## SnPb5Se6(010) slab in C2/m, monoclinic, 12.9 Å film
PBE+rVV10L results
electron affinity (EA): 3.80 eV

## W3Ta2Ge5Si5 in Cm, monoclinic, neutral Si vacancy (V_Si) (next to 3 Ge, 2 Si, 1 Ta and 4 W), 45-atom cell
r2SCAN results
electronic DOS in a window of about ±0.4 eV centered on the Fermi energy: 0.250 states/eV per atom

## AlBi2TiO6(11-20) slab in R-3, rhombohedral, 11.1 Å film
PBEsol results
surface energy γ: 0.53 J/m²

## NbAs(110) slab in I4_1md, tetragonal, 4.9 Å film
PBE results
remark: doubtful: it includes the strain energy of another functional's geometry
surface energy γ: 1.44 J/m²

## NiNbSi in F-43m, cubic, Ta dopant on a Nb site (Ta_Nb), 1 in 8
MACE-MPA-0 (machine-learned potential) results
substitutional energy: 0.13 eV

## ZnLiSb(11-20) slab in P6_3mc, hexagonal, 8.7 Å film
PBEsol results
electron affinity (EA): 3.38 eV

## HfO2 in P4_2/nmc, tetragonal, neutral Hf self-interstitial (Hf_i), 24-atom cell
HSE06@PBE results
theoretical largest energy gap near the Fermi level: 3.033 eV
theoretical energy separation between the highest filled and lowest empty states: 1.626 eV
observed: HfO2 (phase not stated): band gap = 6.0 eV (gate oxide)

## BiSb3SeTe5 in Cm, monoclinic, neutral Te vacancy (V_Te) (site 4 of 5), 30-atom cell, from the pure elements
LDA results
remark: doubtful: it includes the strain energy of another functional's geometry
formation energy E_f: 1.77 eV